First-principles data

DFT-HSE06 gives a C interstitial defect in β-Si₃N₄ in P6₃/m, no. 176 (charge 0, spin 1, about Cs symmetry, nucleus: N with 1 C at 1.40 Å, part of the defect and with the most spin) a principal ¹⁴N hyperfine value (smallest in size) of -23.3 MHz, a principal ¹⁴N hyperfine value (middle in size) of 37.0 MHz, a principal ¹⁴N hyperfine value (largest in size) of 38.9 MHz and a core-polarization part of the isotropic ¹⁴N hyperfine coupling of -40.2 MHz.

DFT-HSE06 predicts that Mg on Ga's site next to a vacancy of Ga in wurtzite GaN in P63mc (charge -1, spin 3/2, about C1 symmetry, nucleus: N with 3 Ga at 1.93 to 1.94 Å, 3.6 Å from the atom with the most spin) has a principal ¹⁴N hyperfine value (smallest in size) of -0.50 MHz, a principal ¹⁴N hyperfine value (middle in size) of -0.55 MHz, a principal ¹⁴N hyperfine value (largest in size) of 37.0 MHz and a core-polarization part of the isotropic ¹⁴N hyperfine coupling of -12.8 MHz.